Calculated properties

MgZr2Ga in P4/mmm | DFT-HSE06 | density of electronic states g(E) within roughly 0.2 eV on either side of the Fermi level 0.676 states/eV per atom | shear modulus (VRH average) 43.53 GPa | Hill Young's modulus EH 112.6 GPa | C11 142.7 GPa | C12 61.36 GPa | C13 72.18 GPa
PbAu2ZnGa in P3m1 | DFT-PBEsol (remark: without LO-TO splitting) | highest optical phonon frequency at Γ 159 cm-1
WNbS2Se2 in P-6m2, lattice fixed to that of WVS2Se2 | DFT-r2SCAN | density of electronic states g(E) within roughly 0.2 eV on either side of the Fermi level 0.459 states/eV per atom
W2MnCr3 in Amm2 | MACE-MPA-0 (machine-learned potential) | mean atomic volume 13 A^3/atom